Simulation summary

Q: What does DFT-PBEsol give for monoclinic ordered Ta0.5Nb1.5PN in Pm?
A: The D(E) averaged from about 0.4 eV below to about 0.4 eV above EF is 0.407 states/eV per atom.

Q: What does DFT (r2SCAN) give for a neutral Pd-on-Pt antisite in L11 PtPd (32 atoms/cell) (remark: doubtful)?
A: The D(E) averaged from about 0.4 eV below to about 0.4 eV above EF is 1.484 states/eV per atom.

Task: estimate the DFT-PBE result for rock-salt LaO in Fm-3m.
Answer: D(E) averaged from about 0.4 eV below to about 0.4 eV above EF 0.461 states/eV per atom

Task: estimate the r²SCAN+rVV10 result for a neutral Ge-on-Si antisite (site 1 of 5) in monoclinic C3 Ge2 Si5 in Cm (30 atoms/cell).
Answer: D(E) averaged from about 0.4 eV below to about 0.4 eV above EF 0.157 states/eV per atom

Q: What does r²SCAN+rVV10 give for a neutral Mo vacancy defect in trigonal Mo1 S2 Se2 Ta1 in P3m1 (24 atoms/cell)?
A: The D(E) averaged from about 0.4 eV below to about 0.4 eV above EF is 0.625 states/eV per atom.

Task: estimate the DFT-PBE result for a neutral Ge-on-C antisite (site 1 of 3) in monoclinic C3 Ge1 Si8 in Cm (36 atoms/cell).
Answer: D(E) averaged from about 0.4 eV below to about 0.4 eV above EF 0.105 states/eV per atom

Q: What does rev-vdW-DF2 give for Te-site P in rhombohedral Pt1 Te1 in R-3m (biaxial ε∥ = +1% on (0001), 25% P)?
A: The D(E) averaged from about 0.4 eV below to about 0.4 eV above EF is 0.427 states/eV per atom.

Q: What does DFT-PBE give for Os-site W in rhombohedral Ag1 Os1 S3 in R3c (on 1 of 6 sublattice sites)?
A: The D(E) averaged from about 0.4 eV below to about 0.4 eV above EF is 0.646 states/eV per atom.